Computed values

tetragonal SmPaO$_{4}$ in I4$_{1}$/amd, no. 141, no spin
functional: DFT-r2SCAN
formation energy: -3.98 eV atom⁻¹

rhombohedral Mg$_{3}$CrO$_{6}$ in R$\bar{3}$, no. 148
functional: DFT-r2SCAN
B$_{0}$: 153 GPa

tetragonal Sc$_{2}$SiSe(100) surface in I4$_{1}$/amd, no. 141
functional: r²SCAN+rVV10
work function φ: 4.18 eV

tetragonal Ti$_{2}$CrRh(210) surface in P4/mmm, no. 123
functional: DFT-r2SCAN
work function φ: 3.69 eV